Simulation summary

formula; space group; system; theory; remark; E_f [eV atom⁻¹]
V2Se3Te; P3m1; -; PBE+D3(BJ); -; -0.6
Cu2In2SSe3; C2; -; PET-OMAD-S (machine-learned potential); -; -0.4
CuAgBr2; P-4m2; -; MS2; -; -0.2
BaSrSn2S6; P-6m2; -; MACE-MPA-0 (machine-learned potential); -; -1.0
InSbSeTe2; Cm; -; PBE+D3(BJ); -; -0.2
WMo7N8 (tungsten molybdenum nitride); P3m1; -; PET-OMAD-S (machine-learned potential); -; -0.6
MnCo3 intermetallic; P-6m2; -; r²SCAN; doubtful; 0.1
Ge2MnSe4; -; sheet; rev-vdW-DF2; -; -0.3